Computed values

ordered Zr0.5Ti0.5N (space group R-3m, No. 166) by PET-OMAD-S (machine-learned potential) -> volume 10.5 Å³ per atom